Computed values

a-InGaO (In:Ga = 1:2), H atom (neighbours In at 1.81 Å (which has 5 O), Ga at 1.89 Å (4 O); nearest O at 2.46 and 2.49 Å) at interstitial H (charge -1; as H on metal; nearest metals In at 1.8 Å, Ga at 1.9 Å, Ga at 2.6 Å, In at 2.7 Å and Ga at 3.2 Å) by LAK on r²SCAN geometries (remark: such values missed their lab check, which had only other elements; a learned potential made the glass; usually not the lowest form at this charge) → C_Q (e²qQ/h) of ²H 0.053 MHz, asymmetry parameter of the nuclear quadrupole interaction 0.48
amorphous oxide with a metal composition of In:Ga:Zn = 1:3:6, H atom (neighbours Zn at 1.73 Å (which has 3 O), In at 1.88 Å (5 O); nearest O at 2.55 and 2.67 Å) at an O vacancy with one H 2.3 Å away (charge -1; as H on metal; the missing O was bonded to 1 Ga and 3 Zn; the metals nearest to the vacant site are Ga at 1.5 Å, Zn at 1.7 Å, Zn at 1.7 Å, Zn at 2.6 Å and In at 3.4 Å) by r2SCAN (remark: such values missed their lab check, which had only other elements; a learned potential made the glass; metals trap two of the electrons, and in HSE06 such forms are almost never as stable as charge +1) → C_Q (e²qQ/h) of ²H 0.063 MHz, asymmetry parameter of the nuclear quadrupole interaction 0.10
amorphous In-Zn oxide (In:Zn = 5:1), H atom (neighbours In at 1.80 Å (which has 4 O), In at 2.04 Å (5 O); nearest O at 2.51 and 2.78 Å) at an O vacancy holding two H (charge 0; as two H on metals; the missing O was bonded to 2 In and 1 Zn; nearest metals Zn at 2.0 Å, In at 2.2 Å, In at 2.5 Å, Zn at 2.7 Å and In at 3.5 Å) by LAK on r²SCAN geometries (remark: such values missed their lab check, which had only other elements; a learned potential made the glass; includes a lasting rearrangement of the glass) → C_Q (e²qQ/h) of ²H 0.077 MHz, asymmetry parameter of the nuclear quadrupole interaction 0.05
a-GaZnO (Ga:Zn = 1:2), H atom (neighbours Ga at 1.58 Å (which has 3 O), Zn at 1.90 Å (3 O); nearest O at 2.54 and 2.71 Å) at an O vacancy holding one H (charge +1; as H on metal; the missing O was bonded to 1 Ga and 2 Zn; nearest metals Ga at 1.7 Å, Zn at 2.0 Å, Zn at 2.1 Å, Ga at 3.0 Å and Zn at 3.4 Å) by r2SCAN (remark: such values missed their lab check, which had only other elements; a learned potential made the glass) → C_Q (e²qQ/h) of ²H 0.080 MHz, asymmetry parameter of the nuclear quadrupole interaction 0.28
amorphous Ga-Zn oxide (Ga:Zn = 2:1), H atom (of a hydroxyl; nearest O at 0.973 and 2.07 Å; its O has Ga at 1.88 Å (which has 4 O), Ga at 1.93 Å (5 O)) at interstitial H (charge +1; as a hydroxyl; nearest metals Ga at 2.5 Å, Ga at 2.6 Å, Ga at 2.7 Å, Zn at 2.9 Å and Ga at 2.9 Å) by LAK on r²SCAN geometries (remark: such values missed their lab check, which had only other elements; a learned potential made the glass; includes a lasting rearrangement of the glass) → C_Q (e²qQ/h) of ²H 0.269 MHz, asymmetry parameter of the nuclear quadrupole interaction 0.09
a-InZnO (In:Zn = 1:1), H atom (of a hydroxyl; nearest O at 0.984 and 1.83 Å; its O has Zn at 2.03 Å (which has 5 O), In at 2.27 Å (6 O), In at 2.36 Å (5 O)) at interstitial H (charge +1; as a hydroxyl; nearest metals Zn at 2.5 Å, Zn at 2.6 Å, Zn at 2.6 Å, In at 2.6 Å and In at 2.8 Å) by LAK on r²SCAN geometries (remark: such values missed their lab check, which had only other elements; a learned potential made the glass) → C_Q (e²qQ/h) of ²H 0.233 MHz, asymmetry parameter of the nuclear quadrupole interaction 0.03
amorphous oxide with a metal composition of In:Ga:Zn = 2:1:2, H atom (neighbours Ga at 1.75 Å (which has 4 O), In at 1.77 Å (4 O); nearest O at 2.40 and 2.52 Å) at interstitial H (charge -1; as H on metal; nearest metals Ga at 1.7 Å, In at 1.8 Å, Zn at 3.0 Å, In at 3.0 Å and Zn at 3.1 Å) by LAK on r²SCAN geometries (remark: such values missed their lab check, which had only other elements; a learned potential made the glass; usually not the lowest form at this charge; includes a lasting rearrangement of the glass) → C_Q (e²qQ/h) of ²H 0.087 MHz, asymmetry parameter of the nuclear quadrupole interaction 0.14
amorphous In-Ga oxide (In:Ga = 3:1), H atom (neighbours Ga at 1.65 Å (which has 4 O), In at 1.81 Å (5 O); nearest O at 2.44 and 2.47 Å; H at 2.08 Å) at an O vacancy holding two H (charge 0; as two H on metals; the missing O was bonded to 3 In and 1 Ga; nearest metals Ga at 2.1 Å, In at 2.2 Å, In at 2.2 Å, In at 2.3 Å and In at 3.6 Å) by HSE06 on r²SCAN geometries (remark: such values missed their lab check, which had only other elements; a learned potential made the glass) → C_Q (e²qQ/h) of ²H 0.084 MHz, asymmetry parameter of the nuclear quadrupole interaction 0.30
a-InGaO (In:Ga = 1:1), H atom (neighbours In at 1.81 Å (which has 4 O), In at 2.23 Å (5 O); nearest O at 2.47 and 2.49 Å) at interstitial H (charge -1; as H on metal; nearest metals In at 1.8 Å, In at 2.2 Å, In at 2.5 Å, Ga at 3.0 Å and Ga at 3.2 Å) by HSE06 on r²SCAN geometries (remark: such values missed their lab check, which had only other elements; a learned potential made the glass; usually not the lowest form at this charge) → C_Q (e²qQ/h) of ²H 0.042 MHz, asymmetry parameter of the nuclear quadrupole interaction 0.36
amorphous In-Ga-Zn oxide (In:Ga:Zn = 5:1:3), H atom (neighbours In at 1.86 Å (which has 5 O), Zn at 1.97 Å (3 O); nearest O at 2.82 and 2.92 Å) at an O vacancy holding two H (charge +2; as one H on metal and a hydroxyl; the missing O was bonded to 2 In and 2 Zn; nearest metals In at 1.9 Å, Zn at 2.1 Å, Zn at 2.2 Å, In at 2.6 Å and Zn at 3.7 Å) by LAK on r²SCAN geometries (remark: such values missed their lab check, which had only other elements; a learned potential made the glass) → C_Q (e²qQ/h) of ²H 0.050 MHz, asymmetry parameter of the nuclear quadrupole interaction 0.10
amorphous In-Ga-Zn oxide (In:Ga:Zn = 2:3:1), H atom (of a hydroxyl; nearest O at 0.989 and 1.70 Å; its O has Ga at 1.87 Å (which has 4 O), In at 2.19 Å (6 O)) at interstitial H (charge -1; as a hydroxyl; nearest metals Ga at 2.5 Å, In at 2.7 Å, In at 2.8 Å, In at 3.0 Å and Ga at 3.0 Å) by r2SCAN (remark: such values missed their lab check, which had only other elements; a learned potential made the glass; it may ionize in a larger cell; metals trap two of the electrons, and in HSE06 such forms are almost never as stable as charge +1) → C_Q (e²qQ/h) of ²H 0.216 MHz, asymmetry parameter of the nuclear quadrupole interaction 0.06
a-InZnO (In:Zn = 2:1), H atom (neighbours In at 1.98 Å (which has 5 O), In at 2.13 Å (5 O); nearest O at 2.60 and 2.64 Å) at an O vacancy holding one H (charge +1; as H on metal; the missing O was bonded to 3 In and 1 Zn; nearest metals In at 1.9 Å, In at 2.3 Å, In at 2.3 Å, Zn at 2.7 Å and In at 3.3 Å) by LAK on r²SCAN geometries (remark: such values missed their lab check, which had only other elements; a learned potential made the glass) → C_Q (e²qQ/h) of ²H 0.039 MHz, asymmetry parameter of the nuclear quadrupole interaction 0.35